Simulation summary

compound & case & functional & remark & net Al gain per ALD cycle at a substrate temperature of 400 °C [atoms/nm²] & net Ru gain per ALD cycle at a substrate temperature of 400 °C [atoms/nm²] \\
\hline
thermal ALD of RuAl on Al-terminated RuAl(100) from Ru(C6H6)(chd), then AlCl3, then H2 & doses: 10 Pa for 2 s then 100 Pa for 10 s then 100 Pa for 10 s, with 5 s purges, chd: 1,3-cyclohexadiene & a mean-field microkinetic model on rev-vdW-DF2 (worse than guessing on published processes) & this model missed its lab check; growth from the precursor alone may be false; the model has no sink for the precursor's carbon, so any that stays limits growth; no growth of RuAl, with solid C favoured; that may be false, as this functional puts deposition too far uphill & 0.11 & 0.11 \\